First-principles data

Task: estimate the DFT-r2SCAN result for orthorhombic Hf$_3$BeN in Cmcm, no. 63.
Answer: E$_{form}$ -0.92 eV atom⁻¹

Task: estimate the derived from HSE06, and from the study of doping limits (r²SCAN, against HSE06's band edges) result for BaPt4As6 in C2/c.
Answer: width of the Fermi-level window between the doping limits 2.25 eV

Task: estimate the the study of doping limits (r²SCAN, against HSE06's band edges) result for SrHfO3 in Pnma.
Answer: p-type doping limit relative to the valence band maximum 0.97 eV and n-type doping limit (E$_{CBM}$ − E$_F$) 0.07 eV

Q: What does DFT-r2SCAN give for tetragonal Ba$_{24}$CrSi$_7$O$_{40}$(1 1 0) surface in I$\bar{4}$m2, no. 119?
A: The surface energy σ is 0.79 J m⁻².

Q: What does DFT-r2SCAN give for orthorhombic Fe$_2$Co$_5$Si(2 0 1) surface in Pbam, no. 55?
A: The surface energy σ is 2.40 J m⁻².

Task: estimate the DFT (LDA) result for hexagonal InHf$_3$N$_2$(10$\bar{1}$0) surface in P6$_3$/mmc, no. 194.
Answer: WF 3.73 eV

Q: What does DFT-r2SCAN give for fcc tin?
A: The net spin moment is 0.00 Bohr magnetons per atom.

Task: estimate the DFT-r2SCAN result for tetragonal BeGa$_2$S$_4$ in I$\bar{4}$2m, no. 121.
Answer: net spin moment 0.00 Bohr magnetons per atom

Task: estimate the DFT-r2SCAN result for hexagonal YCo$_3$Si$_2$(11$\bar{2}$1) surface in P6/mmm, no. 191 (no spin).
Answer: surface energy σ 2.17 J m⁻²

Q: What does HSEsol give for Ag16Be8Si8Te31S in P1?
A: The computed band gap is 1.72 eV.

Q: What does DFT-r2SCAN give for rhombohedral Ti$_3$VC$_4$ in R$\bar{3}$m, no. 166?
A: The ρ is 5.14 g/cm³, the formation energy ΔE$_{cp}$ relative to the most competing phases is 12 meV/atom, the E$_{coh}$ per atom is 7.02 eV atom⁻¹ and the DOS at the Fermi level is 0.29 per eV per atom.

Task: estimate the r²SCAN+rVV10 result for monoclinic La$_2$Co in C2/m, no. 12.
Answer: average volume per atom 27.7 Å³/atom

Q: What does r²SCAN, against HSE06's band edges give for Cu incorporated on the Ag sublattice (Cu$_{Ag}$) in tetragonal silver indium sulfide?
A: The donor ionization energy is 1.29 eV, the ionisation energy of the defect's deepest level with respect to the closer band edge is 0.18 eV, the defect PL peak position is 1.13 eV and the defect capture barrier E$_b$ (classical) is 1.92 eV.

Q: What does DFT-r2SCAN give for the (100) surface of CaNbF6 in R-3m?
A: The surface energy σ is 0.27 J m⁻².

Task: estimate the r²SCAN, against HSE06's band edges result for Ta incorporated on the Si sublattice (Ta$_{Si}$) in 4H-silicon carbide.
Answer: donor ionization energy 0.80 eV and ionisation energy of the defect's deepest level with respect to the closer band edge 0.80 eV

Task: estimate the r²SCAN+rVV10 result for a neutral Se vacancy in TaNi2TeSe in Pnma.
Answer: change in net magnetic moment per vacancy 0.00 μB

Q: What does r²SCAN+rVV10 give for tetragonal RbBa$_4$Sb$_3$O in I4/mcm, no. 140?
A: The average volume per atom is 36.7 Å³/atom.

Q: What does DFT-PBEsol give for cubic TiW$_3$ in Fm$\bar{3}$m, no. 225?
A: The E$_{form}$ is -0.07 eV atom⁻¹.

Q: What does DFT-r2SCAN give for monoclinic In$_3$PTe$_3$ in Cm, no. 8?
A: The net spin moment is 0.00 Bohr magnetons per atom.

Q: What does DFT-r2SCAN give for tetragonal ditantalum silicide (Ta$_2$Si) in I4/mcm, no. 140?
A: The r2SCAN resistivity of a square wire of width 8 nm at 300 K is 39.5 micro-ohm cm.

Q: What does the study of doping limits (r²SCAN, against HSE06's band edges) give for monoclinic GaAlTe$_3$ in Cc, no. 9?
A: The n-type doping limit (E$_{CBM}$ − E$_F$) is 0.02 eV.

Q: What does DFT-r2SCAN give for the (110) surface of Li2BaGa3 in Cmcm (remark: on the Ba side of (110), N next to Ba and Li, H to Ga and Li)?
A: The NH$_3$ dissociated-state energy with the fragments next to each other (r2SCAN meta-GGA) is -1.56 eV.

Q: What does DFT-r2SCAN give for tetragonal Co$_4$Pt in I4/m, no. 87?
A: The largest local moment is 2.04 μB, the net magnetization is 1.59 T, the magnitude of the spin polarisation P at the Fermi energy is 72 % and the E(lowest non-FM order) − E(FM) is 187 meV per magnetic atom.

Q: What does DFT-r2SCAN give for cubic Ti$_6$Al$_2$O in Fm$\bar{3}$m, no. 225?
A: The K$_0$ is 143 GPa.

Q: What does DFT-r2SCAN give for trigonal yttrium oxyselenide (Y$_2$O$_2$Se) in P$\bar{3}$m1, no. 164?
A: The ρ is 5.54 g/cm³, the formation energy ΔE$_{cp}$ relative to the most competing phases is -87 meV/atom and the E$_{coh}$ per atom is 6.71 eV atom⁻¹.

Q: What does r²SCANh give for Mg4Ti5GeO16 in Cm?
A: The computed direct gap E$_g$^dir is 3.99 eV, the computed band-gap energy (incl. SOC) is 3.86 eV, the ρ is 3.97 g/cm³ and the formation energy ΔE$_{cp}$ relative to the most competing phases is 66 meV/atom.

Q: What does r²SCAN+rVV10 give for LiSc2O3 in Cmmm?
A: The average volume per atom is 10.1 Å³/atom.

Q: What does DFT-HSE06 give for KNaGeO3 in Pna21?
A: The E$_{form}$ is -1.81 eV atom⁻¹.

Task: estimate the r²SCAN+D4 result for Sb3Te4 in R-3m.
Answer: average volume per atom 32.2 Å³/atom

Task: estimate the HSE06+D3 result for tetragonal Cu$_3$SiSe$_4$ in I$\bar{4}$2m, no. 121.
Answer: net spin moment 0.00 Bohr magnetons per atom

Task: estimate the DFT-r2SCAN result for trigonal Ba$_3$ZrTi$_2$O$_9$ in P$\bar{3}$m1, no. 164.
Answer: modulus of rigidity 111 GPa and Young's modulus 274 GPa

Q: What does DFT-r2SCAN give for tetragonal Ti$_3$Pd in P4/mmm, no. 123?
A: The E$_{form}$ is -0.27 eV atom⁻¹.